DFT results

PBEsol+DMFT run on TaRuCoGa in P-43m finished: largest paramagnetic-state d-shell local moment at long times = 0.468 μ_B, maximum equal-time d-shell moment = 1.469 μ_B, quasiparticle mass enhancement factor m*/mb = 1.599
PBEsol+DMFT run on VRhCoPt in #47 finished: largest paramagnetic-state d-shell local moment at long times = 0.413 μ_B, maximum equal-time d-shell moment = 1.873 μ_B, quasiparticle mass enhancement factor m*/mb = 1.465
PBEsol+DMFT run on CaWMnP₂ in #119, +1% [100] uniaxial strain finished: largest paramagnetic-state d-shell local moment at long times = 2.216 μ_B, maximum equal-time d-shell moment = 2.707 μ_B
PBEsol+DMFT run on CoCu₂Ti₄ in #166, lattice fixed to that of CoCu₂Al₄ finished: largest paramagnetic-state d-shell local moment at long times = 0.190 μ_B, maximum equal-time d-shell moment = 1.670 μ_B, quasiparticle mass enhancement factor m*/mb = 1.203